First-principles data

RuPt2Au (R-3m) was studied in r²SCAN, where its unscreened plasma energy of free electrons equals 6.57 eV, its least unscreened plasma energy over polarisations equals 5.63 eV, its plasmonic quality −ε1/ε2 at 633 nm equals 0.70, its sunlight absorbed by an opaque piece equals 23 %, its daylight through a 10 nm film equals 15 % and its width of hyperbolic range equals 0.00 eV.
GST-415 (Immm, orthorhombic) was studied in r²SCAN+rVV10, where its unscreened plasma energy of free electrons equals 4.37 eV, its least unscreened plasma energy over polarisations equals 4.27 eV, its lowest plasmon equals 5.73 eV, its plasmonic quality −ε1/ε2 at 633 nm equals 1.0, its sunlight absorbed by an opaque piece equals 21 % and its daylight through a 10 nm film equals 10 %.
Mg2ZrPd8 (C2/m) was studied in r²SCAN, where its unscreened plasma energy of free electrons equals 3.36 eV, its least unscreened plasma energy over polarisations equals 2.86 eV, its lowest plasmon equals 9.11 eV, its plasmonic quality −ε1/ε2 at 633 nm equals 0.04, its sunlight absorbed by an opaque piece equals 39 % and its daylight through a 10 nm film equals 20 %.
Within r²SCAN, Y4CPSe2 (P2/m, monoclinic) is found to have a unscreened plasma energy of free electrons of 3.58 eV, a least unscreened plasma energy over polarisations of 3.21 eV, a lowest plasmon of 1.23 eV, a width of clear window above plasmon of 0.32 eV, a sunlight absorbed by an opaque piece of 66 % and a daylight through a 10 nm film of 51 %.
pyrochlore Lu2Ir2O7 was studied in r²SCAN, where its unscreened plasma energy of free electrons equals 1.61 eV, its lowest plasmon equals 1.24 eV, its width of clear window above plasmon equals 0.00 eV, its sunlight absorbed by an opaque piece equals 78 %, its daylight through a 10 nm film equals 93 % and its mean interband ε2 from 800 to 2500 nm equals 6.0.
YNi3Al2 (P6/mmm, hexagonal) was studied in r²SCAN, where its unscreened plasma energy of free electrons equals 5.38 eV, its least unscreened plasma energy over polarisations equals 3.56 eV, its lowest plasmon equals 15.90 eV, its plasmonic quality −ε1/ε2 at 633 nm equals 0.54, its sunlight absorbed by an opaque piece equals 39 % and its daylight through a 10 nm film equals 44 %.
Y6Ni2Ga (Immm, orthorhombic) was studied in r²SCAN, where its unscreened plasma energy of free electrons equals 1.68 eV, its least unscreened plasma energy over polarisations equals 1.51 eV, its lowest plasmon equals 12.89 eV, its plasmonic quality −ε1/ε2 at 633 nm equals 0.24, its sunlight absorbed by an opaque piece equals 43 % and its daylight through a 10 nm film equals 28 %.
CaLaPd4Ga2 (P-6m2, hexagonal) was studied in r²SCAN, where its unscreened plasma energy of free electrons equals 5.15 eV, its least unscreened plasma energy over polarisations equals 4.13 eV, its lowest plasmon equals 11.15 eV, its plasmonic quality −ε1/ε2 at 633 nm equals 0.62, its sunlight absorbed by an opaque piece equals 37 % and its daylight through a 10 nm film equals 45 %.
Within r²SCAN+rVV10, SrCaIrGa (R3m, rhombohedral) is found to have a unscreened plasma energy of free electrons of 3.47 eV, a least unscreened plasma energy over polarisations of 3.12 eV, a lowest plasmon of 6.96 eV, a sunlight absorbed by an opaque piece of 42 %, a daylight through a 10 nm film of 34 % and a width of hyperbolic range of 0.00 eV.
Within r²SCAN, RhZn2 (Fddd, orthorhombic) is found to have a unscreened plasma energy of free electrons of 5.14 eV, a least unscreened plasma energy over polarisations of 3.89 eV, a lowest plasmon of 15.34 eV, a sunlight absorbed by an opaque piece of 43 %, a daylight through a 10 nm film of 25 % and a width of hyperbolic range of 0.00 eV.
Within r²SCAN+rVV10, CsTl4Sb2 (Cmmm, orthorhombic) is found to have a unscreened plasma energy of free electrons of 2.90 eV, a least unscreened plasma energy over polarisations of 2.54 eV, a lowest plasmon of 10.07 eV, a plasmonic quality −ε1/ε2 at 633 nm of 0.24, a sunlight absorbed by an opaque piece of 45 % and a daylight through a 10 nm film of 27 %.
Within r²SCAN, BaPd3Sn (Imma, orthorhombic) is found to have a unscreened plasma energy of free electrons of 3.34 eV, a lowest plasmon of 10.09 eV, a sunlight absorbed by an opaque piece of 46 %, a daylight through a 10 nm film of 27 %, a width of hyperbolic range of 0.00 eV and a mean interband ε2 from 800 to 2500 nm of 22.
Sr2Pd4In3Bi (P-4m2, tetragonal) was studied in r²SCAN, where its unscreened plasma energy of free electrons equals 4.21 eV, its least unscreened plasma energy over polarisations equals 2.65 eV, its lowest plasmon equals 10.44 eV, its plasmonic quality −ε1/ε2 at 633 nm equals 1.5, its sunlight absorbed by an opaque piece equals 30 % and its daylight through a 10 nm film equals 47 %.
Within r²SCAN, Ca3Al5 (P6_3/mmc, hexagonal) is found to have a unscreened plasma energy of free electrons of 3.63 eV, a least unscreened plasma energy over polarisations of 3.52 eV, a lowest plasmon of 12.51 eV, a plasmonic quality −ε1/ε2 at 633 nm of 0.01, a sunlight absorbed by an opaque piece of 40 % and a daylight through a 10 nm film of 22 %.
Ni4Al11 (P-1, triclinic) was studied in r²SCAN, where its unscreened plasma energy of free electrons equals 4.62 eV, its least unscreened plasma energy over polarisations equals 4.13 eV, its lowest plasmon equals 17.51 eV, its plasmonic quality −ε1/ε2 at 633 nm equals 0.31, its sunlight absorbed by an opaque piece equals 32 % and its daylight through a 10 nm film equals 15 %.
YCuGa2 (R-3m, rhombohedral) was studied in r²SCAN, where its unscreened plasma energy of free electrons equals 5.38 eV, its least unscreened plasma energy over polarisations equals 4.69 eV, its lowest plasmon equals 13.72 eV, its plasmonic quality −ε1/ε2 at 633 nm equals 0.07, its sunlight absorbed by an opaque piece equals 45 % and its daylight through a 10 nm film equals 40 %.
Within r²SCAN, SrAlSi (P6_3/mmc, hexagonal) is found to have a unscreened plasma energy of free electrons of 3.77 eV, a least unscreened plasma energy over polarisations of 2.99 eV, a lowest plasmon of 12.65 eV, a sunlight absorbed by an opaque piece of 59 %, a daylight through a 10 nm film of 42 % and a width of hyperbolic range of 0.08 eV.
Within r²SCAN, ScCoSn3 (Cmmm) is found to have a unscreened plasma energy of free electrons of 3.35 eV, a least unscreened plasma energy over polarisations of 2.03 eV, a lowest plasmon of 14.34 eV, a sunlight absorbed by an opaque piece of 48 %, a daylight through a 10 nm film of 21 % and a width of hyperbolic range of 0.00 eV.
Sc2Ni4Zn5 (Fmmm, orthorhombic) was studied in r²SCAN, where its unscreened plasma energy of free electrons equals 3.54 eV, its least unscreened plasma energy over polarisations equals 2.81 eV, its lowest plasmon equals 12.64 eV, its sunlight absorbed by an opaque piece equals 40 %, its daylight through a 10 nm film equals 26 % and its width of hyperbolic range equals 0.00 eV.
Within r²SCAN, LaZrAs2 (R-3m, rhombohedral) is found to have a unscreened plasma energy of free electrons of 4.24 eV, a least unscreened plasma energy over polarisations of 4.07 eV, a lowest plasmon of 11.44 eV, a sunlight absorbed by an opaque piece of 58 %, a daylight through a 10 nm film of 37 % and a width of hyperbolic range of 0.00 eV.
Y2CoIrAl (Imm2, orthorhombic) was studied in r²SCAN, where its unscreened plasma energy of free electrons equals 3.38 eV, its least unscreened plasma energy over polarisations equals 2.69 eV, its lowest plasmon equals 13.96 eV, its sunlight absorbed by an opaque piece equals 44 %, its daylight through a 10 nm film equals 26 % and its width of hyperbolic range equals 0.00 eV.
Within r²SCAN, LaIn (Cmcm, orthorhombic) is found to have a unscreened plasma energy of free electrons of 1.96 eV, a least unscreened plasma energy over polarisations of 1.75 eV, a lowest plasmon of 11.30 eV, a sunlight absorbed by an opaque piece of 50 %, a daylight through a 10 nm film of 27 % and a width of hyperbolic range of 0.00 eV.
Within r²SCAN, Mg3IrPt2 (Cmmm, orthorhombic) is found to have a unscreened plasma energy of free electrons of 5.74 eV, a least unscreened plasma energy over polarisations of 5.46 eV, a lowest plasmon of 16.17 eV, a plasmonic quality −ε1/ε2 at 633 nm of 0.68, a sunlight absorbed by an opaque piece of 31 % and a daylight through a 10 nm film of 26 %.
Within r²SCAN, HfTiCAs (P6_3mc, hexagonal) is found to have a unscreened plasma energy of free electrons of 4.23 eV, a least unscreened plasma energy over polarisations of 3.12 eV, a lowest plasmon of 20.42 eV, a sunlight absorbed by an opaque piece of 51 %, a daylight through a 10 nm film of 28 % and a width of hyperbolic range of 0.14 eV.
EuPuF6 (R-3m, rhombohedral) was studied in r²SCAN+U, where its unscreened plasma energy of free electrons equals 0.50 eV, its lowest plasmon equals 0.37 eV, its interband onset equals 9.48 eV, its width of clear window above plasmon equals 9.11 eV, its sunlight absorbed by an opaque piece equals 97 % and its daylight through a 10 nm film equals 97 %.
Within r²SCAN, Pd5ZnIn2 (Pbam, orthorhombic) is found to have a unscreened plasma energy of free electrons of 4.11 eV, a least unscreened plasma energy over polarisations of 3.88 eV, a plasmonic quality −ε1/ε2 at 633 nm of 0.72, a sunlight absorbed by an opaque piece of 33 %, a daylight through a 10 nm film of 29 % and a width of hyperbolic range of 0.00 eV.
Within r²SCAN, HfNbIr2 (P4/mmm, tetragonal) is found to have a unscreened plasma energy of free electrons of 6.29 eV, a least unscreened plasma energy over polarisations of 6.14 eV, a lowest plasmon of 23.37 eV, a sunlight absorbed by an opaque piece of 40 %, a daylight through a 10 nm film of 17 % and a width of hyperbolic range of 0.00 eV.
Within r²SCAN, Nb8PdGe2Sb4 (I-42m, tetragonal) is found to have a unscreened plasma energy of free electrons of 2.96 eV, a least unscreened plasma energy over polarisations of 2.90 eV, a lowest plasmon of 19.42 eV, a sunlight absorbed by an opaque piece of 45 %, a daylight through a 10 nm film of 23 % and a width of hyperbolic range of 0.00 eV.
Within r²SCAN, Hf2PdZnGe2 (Pmc2_1, orthorhombic) is found to have a unscreened plasma energy of free electrons of 2.65 eV, a least unscreened plasma energy over polarisations of 2.54 eV, a lowest plasmon of 17.73 eV, a sunlight absorbed by an opaque piece of 48 %, a daylight through a 10 nm film of 24 % and a width of hyperbolic range of 0.00 eV.
Mg5Rh4Zn (P4/mmm, tetragonal) was studied in r²SCAN, where its unscreened plasma energy of free electrons equals 5.63 eV, its least unscreened plasma energy over polarisations equals 5.06 eV, its lowest plasmon equals 14.99 eV, its plasmonic quality −ε1/ε2 at 633 nm equals 0.77, its sunlight absorbed by an opaque piece equals 30 % and its daylight through a 10 nm film equals 31 %.
Within r²SCAN, Sc3Ir2In3 (P-62m) is found to have a unscreened plasma energy of free electrons of 4.64 eV, a least unscreened plasma energy over polarisations of 4.00 eV, a lowest plasmon of 13.11 eV, a plasmonic quality −ε1/ε2 at 633 nm of 0.13, a sunlight absorbed by an opaque piece of 37 % and a daylight through a 10 nm film of 25 %.
Within r²SCAN, AgZnGa4 (P2/c, monoclinic) is found to have a unscreened plasma energy of free electrons of 7.43 eV, a least unscreened plasma energy over polarisations of 6.40 eV, a lowest plasmon of 12.85 eV, a plasmonic quality −ε1/ε2 at 633 nm of 0.93, a sunlight absorbed by an opaque piece of 17 % and a daylight through a 10 nm film of 10 %.